DFT results

r²SCAN+SOC run on C2N3Nb4W in P-6m2, substitutional Mo on the W site (Mo_W), 1-in-4 replacement finished: substitution energy = -0.15 eV
r²SCAN run on CrPtPd6 in P4/mmm, Ga substituting for Pt, 1 in 4 (remark: doubtful) finished: M_tot per cell = 9.928 μ_B
GGA-PBEsol run on As2BaFeRh in I-4m2, (100) facet, 4.0-Å-thick slab finished: largest single-site spin moment (m_max) = 2.199 μ_B
DD-r²SCANH+SOC run on BeCd4Te5 in Cm finished: theoretical largest energy gap near the Fermi level = 1.894 eV, theoretical HOMO-LUMO gap = 1.894 eV
HSE06 run on Co5W in P-62m, (10-10) facet, 15.1-Å-thick slab (remark: doubtful: the cells may be in different spin or electronic states, so their differences needn't come from the stated change) finished: magnetization M = 1.40 Bohr magnetons per atom
r²SCAN run on Au5HfZn4 in P4/mmm, substitutional Hg on the Zn site (Hg_Zn) (site 1 of 2), 1-in-16 replacement finished: length of lattice vector a = 3.167 angstrom, c = 16.49 angstrom, average of the 8 shortest interatomic distances from the doping site = 2.882 angstrom, ΔV/V (per-atom volumes) = 1.401 %
HISS run on NiY2Zn in P4/mmm, (110) facet, 4.8-Å-thick slab finished: theoretical E_gap = 0.00 eV
HSE06 run on CoRu5TaTi in Pm (remark: doubtful: it includes the strain energy of another functional's geometry) finished: heat of formation = -0.11 eV/atom